First-principles data

r2SCAN meta-GGA predicts that FePd5Cu4 (P4/mmm, tetragonal) has a volume of 13.4 Å³/atom.

r2SCAN meta-GGA predicts that CaPtZn2Ga (Imm2) has a volume of 18.4 Å³/atom.

r2SCAN meta-GGA gives Sc15Si9C (P63mc) a volume of 19.0 Å³/atom.

r2SCAN meta-GGA gives BiAlTeO6 (P-31c, trigonal) a volume of 12.4 Å³/atom.